When a (001) slab of CrW in Imma, no. 74 (d_slab = 17.0 Å) is calculated with HISS+SOC, the density of states within about 0.2 eV of the Fermi level is 0.369 states/eV per atom.
We ran HSE on PtRhScMg in F4̄3m, no. 216 and found that its density of states within about 0.2 eV of the Fermi level is 0.376 states/eV per atom and its mean Fermi velocity is 4.495 10⁵ m/s.
We ran r²SCAN on a (110) slab of NbTi in P4/mmm, no. 123 (d_slab = 12.1 Å) and found that its density of states within about 0.2 eV of the Fermi level is 1.462 states/eV per atom.
When a (100) slab of NiRh₄ in I4/m, no. 87 (d_slab = 8.8 Å) is calculated with r²SCAN, the density of states within about 0.2 eV of the Fermi level is 1.652 states/eV per atom.
We ran rev-vdW-DF2 on a (001) slab of rock-salt TaC in Fm3̄m, no. 225 (d_slab = 8.9 Å) and found that its density of states within about 0.2 eV of the Fermi level is 0.309 states/eV per atom.
We ran r²SCAN on a (110) slab of NiRu₂Sc₃ in P4/mmm, no. 123 (d_slab = 9.0 Å) and found that its density of states within about 0.2 eV of the Fermi level is 0.730 states/eV per atom.
We ran GGA-PBEsol on AlPd₃ in I4/mcm, no. 140 and found that its density of states within about 0.2 eV of the Fermi level is 0.540 states/eV per atom, its shear modulus (Hill average) is 50.02 GPa, its Young's modulus (Hill average) is 137.7 GPa, its elastic constant C11 is 299.8 GPa, its elastic constant C12 is 103.0 GPa and its elastic constant C13 is 156.4 GPa.
When a (112̄0) slab of Ge₅Si₄C in R3m, no. 160 (d_slab = 5.7 Å) is calculated with GGA-PBEsol, the density of states within about 0.2 eV of the Fermi level is 0.237 states/eV per atom.
When a (110) slab of Au₄Si in I4̄2m, no. 121 (d_slab = 8.0 Å) is calculated with r²SCAN, the density of states within about 0.2 eV of the Fermi level is 0.163 states/eV per atom.
We ran GGA-PBEsol on a (112̄0) slab of ScYAsTe in R3m, no. 160 (d_slab = 4.0 Å) and found that its density of states within about 0.2 eV of the Fermi level is 0.855 states/eV per atom.
We ran r²SCAN on the (001) surface of Pd8Al in I4/mmm (5.8 Å film) and found that its density of states within about 0.2 eV of the Fermi level is 1.171 states/eV per atom.
When Zn₄Au₅Hf in P4/mmm, no. 123 is calculated with HSE, the density of states within about 0.2 eV of the Fermi level is 0.315 states/eV per atom.
When a (010) slab of AlCu₄WTi₂ in P2₁/m, no. 11 (d_slab = 8.3 Å) is calculated with HSE, the density of states within about 0.2 eV of the Fermi level is 0.372 states/eV per atom.
We ran r²SCAN on the (11-20) surface of PdNiCu2 in R-3m (6.5 Å film) and found that its density of states within about 0.2 eV of the Fermi level is 0.638 states/eV per atom, its spin polarisation near the Fermi level is -42.98 % and its largest spin moment on one atom is 0.939 μB.
When a film with its surfaces parallel to the (001) planes of ZnMgSr (thickness ≈ 8 Å, indices referred to the ordered cell) is calculated with DFT-LDA, the density of states within about 0.2 eV of the Fermi level is 0.742 states/eV per atom.
We ran DFT-LDA on a (101̄0) slab of Al₃AuPt₂Zr₃ in P6̄2m, no. 189 (d_slab = 5.9 Å) and found that its density of states within about 0.2 eV of the Fermi level is 0.692 states/eV per atom.
We ran optB88-vdW on the (001) surface of SrZn in Pnma (15.5 Å film) and found that its density of states within about 0.2 eV of the Fermi level is 0.907 states/eV per atom.
When the (10-10) surface of La3RhIn3Sn2 in P-62m (19.9 Å film) is calculated with r2SCAN+SOC, the density of states within about 0.2 eV of the Fermi level is 0.453 states/eV per atom.
When GaAuCa₂ in Amm2, no. 38 is calculated with TM, the density of states within about 0.2 eV of the Fermi level is 0.791 states/eV per atom and the mean Fermi velocity is 4.375 10⁵ m/s.
When Ti₂HfN in Cmmm, no. 65 is calculated with r²SCAN, the density of states within about 0.2 eV of the Fermi level is 0.411 states/eV per atom and the mean Fermi velocity is 3.756 10⁵ m/s.
We ran r²SCAN on a film with its surfaces parallel to the (0001) planes of CuPt₂ (approximately 13 Å thick, with Ni on the outermost Pt sites) (remark: doubtful) and found that its density of states within about 0.2 eV of the Fermi level is 0.634 states/eV per atom.
When a (010) slab of Ag₂Ba₄N in P2₁/m, no. 11 (d_slab = 11.5 Å) is calculated with r2SCAN+SOC (remark: doubtful: the cells may differ in a second way, such as a distortion that only some of them made, so their differences needn't come from the stated change), the density of states within about 0.2 eV of the Fermi level is 0.840 states/eV per atom.
We ran GGA-PBEsol on the (001) surface of BaAsF in Cmcm (8.7 Å film) (remark: doubtful) and found that its density of states within about 0.2 eV of the Fermi level is 0.283 states/eV per atom.
When a (0001) slab of Mo₂Ta₅ in R3̄m, no. 166 (d_slab = 13.0 Å) is calculated with DFT-LDA, the density of states within about 0.2 eV of the Fermi level is 1.162 states/eV per atom.
We ran HSE on Cs3PtO4 in I4/mmm (remark: doubtful: the cells may be in different spin or electronic states, so their differences needn't come from the stated change) and found that its density of states within about 0.2 eV of the Fermi level is 1.117 states/eV per atom.
When a (101) slab of NiIr₂ in I4/mmm, no. 139 (d_slab = 10.4 Å) is calculated with r²SCAN, the density of states within about 0.2 eV of the Fermi level is 1.284 states/eV per atom.
We ran vdW-DF3-opt2 on a (001) slab of Mo₂Hf₂C₃ in C2/m, no. 12 (d_slab = 15.6 Å) and found that its density of states within about 0.2 eV of the Fermi level is 0.515 states/eV per atom.
We ran r²SCAN on a (001) slab of Rh₄Ir₅ in I4/mmm, no. 139 (d_slab = 5.7 Å) (remark: doubtful) and found that its density of states within about 0.2 eV of the Fermi level is 1.382 states/eV per atom.
When MgScRhPd in F-43m is calculated with BLYP, the density of states within about 0.2 eV of the Fermi level is 0.495 states/eV per atom and the mean Fermi velocity is 4.293 10⁵ m/s.
When CrRh2 in P-62m is calculated with GGA-PBEsol, the density of states within about 0.2 eV of the Fermi level is 1.125 states/eV per atom, the shear modulus (Hill average) is 133.5 GPa, the Young's modulus (Hill average) is 347.3 GPa, the elastic constant C11 is 496.7 GPa, the elastic constant C12 is 214.3 GPa and the elastic constant C13 is 181.1 GPa.
When Ni₂HfB₂ in I4/mmm, no. 139 is calculated with GGA-PBEsol, the density of states within about 0.2 eV of the Fermi level is 0.536 states/eV per atom, the shear modulus (Hill average) is 158.5 GPa, the Young's modulus (Hill average) is 394.6 GPa, the elastic constant C11 is 403.8 GPa, the elastic constant C12 is 190.6 GPa and the elastic constant C13 is 166.2 GPa.
When a film with its surfaces parallel to the (100) planes of CuAuZr (around 8 Å in thickness) is calculated with r²SCAN, the density of states within about 0.2 eV of the Fermi level is 0.679 states/eV per atom.